Calculated properties

With DFT-r2SCAN, we obtain for SrGe in contact with diamond(100) an interface energy of 4.21 J/m².
Calculations on Ni2P in contact with ZnO(000-1) with DFT-r2SCAN yield an interface energy of 1.21 J/m².
With DFT-r2SCAN, we obtain for Nb3Te4 in contact with ZnS(001) an interface energy of 0.79 J/m².
Calculations on PdCu3 in contact with AlGaN2(10-10) with DFT-r2SCAN yield an interface energy of 1.98 J/m².
Calculations on NbSi2 on AlGaN2(10-10) with DFT-r2SCAN yield an interface energy of 1.95 J/m².
With DFT-r2SCAN, we obtain for Ca on InGaAs2(001) an interface energy of -3.30 J/m².
With DFT-r2SCAN, we obtain for W5Si3 in contact with c-BN(110) an interface energy of 3.90 J/m².
Calculations on Y5Si3 in contact with Si(100), with interfacial Ga with DFT-r2SCAN yield an interface energy of 0.22 J/m².
Calculations on VZn3 in contact with AlSb(001) with DFT-r2SCAN yield an interface energy of 0.87 J/m².
Calculations on Ti2Ga3 on CdSe(0001) with DFT-r2SCAN yield an interface energy of 0.21 J/m².
Calculations on NbB on GaP(001) with DFT-r2SCAN yield an interface energy of 1.57 J/m².
With DFT-r2SCAN, we obtain for Pd in contact with ZnTe(001) an interface energy of -0.09 J/m².
Calculations on CuS2 in contact with AlN(000-1) with DFT-r2SCAN yield an interface energy of 1.19 J/m².
Calculations on Au2Pb in contact with ZnO(0001) with DFT-r2SCAN yield an interface energy of 0.71 J/m².
With DFT-r2SCAN, we obtain for NbGe2 in contact with InP(110) an interface energy of 0.98 J/m².
With DFT-r2SCAN, we obtain for CoSn2 in contact with Ga2AsP(001) an interface energy of 0.83 J/m².